optB88-vdW gives As<sub>Ga</sub><sup>×</sup> in rhombohedral GaInNAs (R3m) (relative to the pure elements, supercell of 28 atoms) (remark: doubtful: it includes the strain energy of another functional's geometry) an E<sub>form</sub> of 2.35 eV.
DFT (PBEsol) gives tetragonal Ag<sub>2</sub>Sb<sub>2</sub>TeSe<sub>3</sub> (I4/mmm) a N(E) within ~0.4 eV of E<sub>F</sub> of 0.386 states/eV per atom.
DFT (PBE) predicts that hexagonal ReTiSi (10-10) (P-62m) (film 7.9 angstroms in thickness) has an electron work function of 4.52 eV.
DFT (PBE) predicts that tetragonal Fe<sub>2</sub>YSi<sub>2</sub> (I4/mmm) has a calculated bandgap of 0.00 eV.
DFT (PBE) gives cubic Li<sub>2</sub>LuMg (Fm-3m) a formation enthalpy of 0.10 eV atom⁻¹.
DFT (PBEsol) gives orthorhombic TiSiO<sub>4</sub> (Pmc2<sub>1</sub>) a θ<sub>D</sub>^el of 404.4 K.
HSE06 hybrid DFT gives a freestanding sheet of NiPSe<sub>2</sub>S (remark: not the ground state) a largest atomic spin magnetic moment of 1.515 μ_B.
HSE06@PBE predicts that antifluorite K<sub>2</sub>Te (111) (film 9.5 angstroms in thickness) has a VBM depth below vacuum of 4.04 eV.
PET-OMat-S+D3(BJ) (machine-learned potential) predicts that an ultrathin sheet of monoclinic In6TeSSe4 (No. 8) (2 layers) has a cleavage energy of 0.53 J/m².
PET-MAD-S 1.6 (machine-learned potential) gives Bi substituting for S (site 6 of 8) in NbWMo2S8 (P1) (1 in 16) (remark: doubtful: it includes the strain energy of another functional's geometry) a substitutional energy of 2.13 eV.
DFT (PBEsol) gives Ga<sub>Si</sub> in rhombohedral SiSn (R-3m) (substitution level 1/14) a substitutional energy of 0.14 eV.
AM05 gives tetragonal Ga<sub>3</sub>AsSb<sub>2</sub> (100) (I-4m2) (film 4.2 angstroms in thickness) (remark: doubtful: it includes the strain energy of another functional's geometry) a surface energy σ of 0.44 J/m².